{"formula": "zinc-blende GaAs", "sg": "F-43m", "case": "Cr on Ga's site, charge -1, spin 2, about Cs symmetry, nucleus: As with 3 Ga at 2.41 to 2.44 Å and 1 Cr at 2.49 Å, 2.49 Å from the atom with the most spin, mean of 2 alike", "xc": "PBEsol on HSE06 geometries", "remark": "the isotropic part lacks core polarization; in a test radical the isotropic part was over 25% off the all-electron value", "Fermi contact hyperfine constant of ⁷⁵As [MHz]": -21.9, "axial hyperfine interaction parameter b for ⁷⁵As (where A∥ = a + 2b) [MHz]": -3.74}